At the PBEsol level, VMnCoPd in Pmmm (remark: doubtful) shows a Debye temperature Θ$_{D}$ from the average sound velocity of 500.0 K.

According to PET-OMAD-S (machine-learned potential), Au2Cu3 in Fdd2 has a Debye temperature Θ$_{D}$ from the average sound velocity of 197.8 K.

At the PBEsol level, PdAu4 in Immm shows a Debye temperature Θ$_{D}$ from the average sound velocity of 167.3 K.

At the r2SCAN level, Ag$_{5}$Eu$_{4}$Sr in P4/mmm shows a Debye temperature Θ$_{D}$ from the average sound velocity of 168.2 K.

According to r2SCAN, CuAg2VS3Se in Cm has a Debye temperature Θ$_{D}$ from the average sound velocity of 200.5 K.

According to PBEsol, GaCsBr$_{6}$ in P1 has a Debye temperature Θ$_{D}$ from the average sound velocity of 74.67 K.

At the HSE06 level, SrScS2 in R-3m (on the lattice of CaScS2) shows a Debye temperature Θ$_{D}$ from the average sound velocity of 471.1 K.

According to PBEsol, ordered Zr$_{0.5}$Ti$_{0.5}$MoSi in Pmn2$_{1}$ (in the unit cell of HfZrMo$_{2}$Si$_{2}$) has a Debye temperature Θ$_{D}$ from the average sound velocity of 494.8 K.

At the PBEsol level, Al$_{2}$MgTe$_{4}$ in Ama2 shows a Debye temperature Θ$_{D}$ from the average sound velocity of 189.9 K.

At the r2SCAN level, NbB in Pnma shows a Debye temperature Θ$_{D}$ from the average sound velocity of 767.5 K. Measurements on NbB (Cmcm) find a Debye temperature of 566 K (0 K).

According to r2SCAN, CsScSSe in R3m has a Debye temperature Θ$_{D}$ from the average sound velocity of 279.9 K.

According to PBEsol, Mg$_{5}$Hg$_{2}$S$_{7}$ in I-4m2 has a Debye temperature Θ$_{D}$ from the average sound velocity of 250.1 K.

At the r2SCAN level, CuCaSrO$_{2}$F$_{2}$ in Cmcm (in the unit cell of SrPbCuO$_{2}$F$_{2}$) shows a Debye temperature Θ$_{D}$ from the average sound velocity of 423.5 K.

According to PBEsol, CoPt$_{3}$Ge$_{4}$ in Pm has a Debye temperature Θ$_{D}$ from the average sound velocity of 313.9 K.

According to PBEsol, V$_{3}$CAs in Cmcm has a Debye temperature Θ$_{D}$ from the average sound velocity of 516.6 K.

At the HSE06 level, BaAg2 in Imma (on the lattice of BaZn2) shows a Debye temperature Θ$_{D}$ from the average sound velocity of 167.5 K.